amorphous In-Ga-Zn oxide (In:Ga:Zn = 2:1:1), O atom (bonded to 1 In, 1 Ga and 1 Zn; to 2 In and 1 Zn without the defect; 3.89 Å from the defect) at an O vacancy holding one H (charge -1; as H on metal; the missing O was bonded to 1 In, 1 Ga and 1 Zn; nearest metals Zn at 1.9 Å, In at 2.2 Å, Ga at 2.4 Å, Ga at 3.0 Å and Ga at 3.4 Å)
functional: LAK on r²SCAN geometries
remark: such values missed their lab check; a learned potential made the glass; metals trap two of the electrons, and in HSE06 such forms are almost never as stable as charge +1; includes a lasting rearrangement of the glass
¹⁷O quadrupolar coupling constant C_Q: 3.94 MHz

electron-induced fragmentation of gas-phase PtO into O⁺, a neutral platinum atom and 2 outgoing electrons
functional: B2GP-PLYP-D3(BJ)//ωB97X-D3(BJ)
remark: not checked against measurements; includes a large, rough spin-orbit shift; a ground state's spin is unsure
thermochemical threshold Eth(0 K): 17.72 eV

amorphous SiO2 with 4.1 OH per nm², band of the bend of OH bonded to Si (the higher in wavenumber of 2 such; one mode per cell) at the reacting site after the step O-SiHCl2* + H2O → O-SiHCl(OH)* + HCl (earlier: SiHCl3 binds at O-H and loses Cl as HCl), 1.5 nm² cell
functional: rev-vdW-DF2
remark: not checked against measurements; one small patch, and a learned potential made the glass; the product may have lower forms
integrated IR absorption intensity per cell, polarised along the surface normal: 35 km/mol

the gas-phase abstraction WF6 + CH3 → WF5 + CH3F
functional: r²SCAN-D4//ωB97X-D3(BJ)
remark: the same calculation in ωB97M-V missed its lab check on activation energies; the saddle lies below the separated products; strong spin-orbit coupling is left out
298 K activation enthalpy for the doublet channel measured from the separated-reactant asymptote: 48.7 kJ mol⁻¹